Computed values

When Y3Rh2AgIn3 [P-62m, no. 189] is calculated with r2SCAN, the real part of the dielectric constant at a wavelength of 633 nm is -0.40 and the ε_2 at 633 nm is 18.

We ran r2SCAN on PdAu4Zn5 [P4/mmm, no. 123] and found that its average Bader volume of Pd is 16.9 Å3, its average Bader volume of Au is 19.9 Å3 and its average Bader volume of Zn is 11.3 Å3.

When Na4RuH6 [R-3c, no. 167] is calculated with r2SCAN, the ratio of bulk modulus to shear modulus is 1.29, the compressional wave velocity is 4.45 km/s, the speed of sound (transverse waves) is 2.74 km/s, the mean sound speed is 3.03 km/s, the T_D is 393 K and the minimum lattice thermal conductivity is 1.0 W/m-K.

When Rb2BaPbBr6 [P21/c, no. 14] is calculated with r2SCAN+rVV10, the n(Pb 6p) per atom summed over filled states is 1.4, the n(Br 4p) per atom summed over filled states is 5.7 and the occupied Br 4p band center relative to the valence band maximum is -1.24 eV.

We ran r2SCAN+rVV10 on CsMnS2 [C2/m] and found that its mean Bader effective charge Q_B of Cs is 0.83 e, its mean Bader effective charge Q_B of Mn is 1.17 e and its mean Bader effective charge Q_B of S is -1.00 e.

We ran r2SCAN+rVV10 on SrCa3Br8 [R-3m] and found that its hull distance is 20 meV per atom, its cohesive energy per atom is 4.01 eV atom⁻¹ and its ρ_calc is 3.52 g/cc.

We ran r2SCAN on Ca4IrCu [C2/c, no. 15] and found that its Ca–Ir nearest-neighbor distance is 2.88 Å and its Ca–Cu nearest-neighbor distance is 2.99 Å.

We ran r2SCAN on MgCrB4 [P6/mmm, no. 191] and found that its atomic volume is 8.7 Å3/atom.

We ran r2SCAN on Na2Nb2(P2O7)3 [P63/m] and found that its hull distance is 0.0 meV per atom, its cohesive energy per atom is 5.57 eV atom⁻¹ and its ρ_calc is 2.76 g/cc.

We ran r2SCAN+rVV10 on Pt3IrS8 [R-3m, no. 166] and found that its second-order elastic constant C11 is 175 GPa, its second-order elastic constant C12 is 70.8 GPa, its second-order elastic constant C13 is 22.7 GPa, its second-order elastic constant C33 is 49.6 GPa, its second-order elastic constant C44 is 7.2 GPa and its second-order elastic constant C14 is -0.4 GPa.

When Cu14ZnAs [Amm2, no. 38] is calculated with r2SCAN, the ρλ along the worst axis is 14.5 ×10⁻¹⁶ Ω m².

We ran r2SCAN on Li5NBr2 [Immm, no. 71] and found that its a-axis hole mass m_h,a is 2.7 m_e, its m*_h,b is 29 m_e and its hole eff. mass (c direction) is 38 m_e.

When CuAl2Br8 [C2/m, no. 12] is calculated with r2SCAN+rVV10, the Al–Br nearest-neighbor distance is 2.26 Å and the Cu–Br nearest-neighbor distance is 2.46 Å.

When AgMnIrCl6 [P-31c, no. 163] is calculated with r2SCAN+U shifted to the HSE06 gap, the energy at which direct absorption first reaches 1 per micrometre is 3.41 eV, the theoretical onset–gap separation (E_onset − E_gap) is 0.13 eV, the energy at which direct absorption first reaches 10 per micrometre is 3.48 eV, the α at 589 nm (direct transitions only) is 0.00 per μm and the ideal solar cell efficiency η (thickness L = 0.5 μm, direct absorption) is 1.8 %.

We ran r2SCAN shifted to the HSE06 gap on BiInGeO5 [C2/c, no. 15] and found that its energy at which direct absorption first reaches 1 per micrometre is 4.19 eV, its theoretical onset–gap separation (E_onset − E_gap) is 0.17 eV, its energy at which direct absorption first reaches 10 per micrometre is 4.50 eV, its α at 589 nm (direct transitions only) is 0.00 per μm and its ideal solar cell efficiency η (thickness L = 0.5 μm, direct absorption) is 0.0 %.

When Mg8PdGa2 [C2/m, no. 12] is calculated with r2SCAN, the width of the hyperbolic region is 0.00 eV and the avg. Im ε_inter for λ from 800 to 2500 nm is 47.